{"compound": "AlMoV4", "space_group": "P4/mmm", "system": "neutral carbon at an interstitial site, calculated in a cell of 24 atoms", "method": "r2SCAN-L", "remark": "doubtful: the average over energy may be far from the value at the Fermi level itself, and can even change the other way", "density of states within about 0.4 eV of the Fermi level [states/eV per atom]": 0.912}
{"compound": "Au5Li2Ni13", "space_group": "P1", "system": "near pair", "method": "r²SCAN", "remark": "doubtful", "interaction energy of the pair (negative for attraction) [eV]": -0.001}
{"compound": "Cd3Te5Zn2", "space_group": "I-4m2", "system": "neutral cadmium vacancy (site 1 of 2), 30-atom simulation cell, with respect to the elemental phases", "method": "r²SCAN", "formation energy [eV]": 2.94}
{"compound": "Ag2AlF6Na", "space_group": "R-3", "system": "neutral hydrogen at an interstitial site, calculated in a cell of 30 atoms", "method": "HSE06", "remark": "doubtful", "calculated widest gap near the Fermi level [eV]": 1.598}
{"compound": "C4HfNZr4", "space_group": "I4/mmm", "method": "MACE-MPA-0 (machine-learned potential)", "shear modulus (Hill average) [GPa]": 191.9, "Young's modulus (Hill average) [GPa]": 465.7, "elastic constant C11 [GPa]": 520.2, "elastic constant C12 [GPa]": 148.4, "elastic constant C13 [GPa]": 140.7, "elastic constant C33 [GPa]": 537.4}
{"compound": "YPdGe2", "space_group": "P21/m", "system": "(010) surface, 8.5 Å film", "method": "optPBE-vdW", "work function [eV]": 4.15}
{"compound": "Br3ClPdTl2", "space_group": "Amm2", "method": "mBEEF", "hole mass (harmonic mean over directions) [m_e]": 0.666}
{"compound": "Co5FeZr6", "space_group": "Cmmm", "method": "r²SCAN", "volume [Å³ per atom]": 16.5}
{"compound": "Br4CaK2", "space_group": "C2/m", "method": "LDA", "calculated band gap [eV]": 4.05}
{"compound": "HfS6TiZr", "space_group": "Cm", "method": "HSE06+D3", "mean spacing of the layers [Å]": 5.963}
{"compound": "CdSeTe5Zn5", "space_group": "P3m1", "system": "neutral copper at an interstitial site, calculated in a cell of 36 atoms", "method": "HSE06", "remark": "doubtful", "net spin moment of the cell [μB]": 0.000, "largest spin moment on one atom [μB]": 0.000}
{"compound": "AsGaSiTe", "space_group": "P3m1", "system": "2D sheet, 1-layer", "method": "GAM", "remark": "doubtful: it includes the strain energy of another functional's geometry", "formation energy [eV per atom]": -0.06}